First-principles data

Formula	Space group	System	Functional	Result
titanium palladium germanide (TiPdGe)	P-62m	+2.4% uniaxial strain along [0001], other dimensions held	r²SCAN	mean distance to the nearest neighbour 2.573 Å; shortest distance from Ti to its first shell of neighbours 2.729 Å; longest distance from Ti to its first shell of neighbours 3.053 Å
K3Na2AuO2Te	P-4m2	+2% biaxial strain in the (001) plane, other dimensions held	HSE06	mean distance to the nearest neighbour 2.509 Å; shortest distance from O to its first shell of neighbours 1.997 Å; longest distance from O to its first shell of neighbours 1.997 Å